Formula	Space group	Case	Method	Remark	Result
CaHg2	P6/mmm	-	DFT-r2SCAN	-	elastic compliance sum S11 + S12 at 0 K 7.03 1/TPa; S13 at 0 K -2.44 1/TPa; S33 at 0 K 20.1 1/TPa
SiSe2	I4/mcm	free holes	HSE06 with spin–orbit coupling	-	Seebeck coefficient (1e+18 cm⁻³ doping, 900 K) 699 μV K⁻¹; Seebeck coefficient (1e+19 cm⁻³ doping, 900 K) 501 μV K⁻¹; Seebeck coefficient (1e+20 cm⁻³ doping, 900 K) 306 μV K⁻¹; Seebeck coefficient (1e+21 cm⁻³ doping, 900 K) 134 μV K⁻¹
In4Sb2S9	P-3c1	-	DFT-r2SCAN	-	root mean square atomic displacement (In, ∥ c, 298 K) 0.117 angstrom; In RMS displacement ⊥ c at 298 K 0.114 angstrom; root mean square atomic displacement (Sb, ∥ c, 298 K) 0.121 angstrom; Sb RMS displacement ⊥ c at 298 K 0.125 angstrom; root mean square atomic displacement (S, ∥ c, 298 K) 0.117 angstrom; S RMS displacement ⊥ c at 298 K 0.109 angstrom
MgCaGeO4 olivine	-	-	DFT-r2SCAN	-	maximum phonon wavenumber 834 cm⁻¹; highest zone-centre LO frequency 834 cm⁻¹; average phonon frequency ⟨ω⟩ 379 cm⁻¹; Debye temperature from the mean lattice vibrational frequency 728 K; widest gap in the phonon density of states 100 cm⁻¹; zero-point energy (ZPE) 70.6 meV/atom
Nb4GaSnC2	P-6m2	-	DFT-r2SCAN	-	ρ_a(300 K) 20 uOhm cm; c-axis resistivity at 300 K 90 uOhm cm
bridgmanite (MgSiO3)	-	-	DFT-r2SCAN	-	average on-site IFC (Mg) 171 N/m; average on-site IFC (Si) 462 N/m; average on-site IFC (O) 306 N/m
Zr3Sr4O10	I4/mmm	-	DFT-r2SCAN	has imaginary modes	phonon ω_min (imaginary modes negative) -176 cm⁻¹; maximum phonon wavenumber 851 cm⁻¹
NaLaC2O6	Pmc21	-	DFT-r2SCAN	-	isochoric specific heat capacity (298 K) 0.572 J/g·K